Computed values

Formula	Space group	Theory	Lattice constant a [Å]	Unit-cell parameter c [Å]	Theoretical density [g cm⁻³]	avg. NN distance r_NN [Å]	Average distance between Sb and its 4 nearest neighbours [Å]
GaBSb2	P-4m2	DFT-PBE	4.024	5.871	5.662	2.436	2.496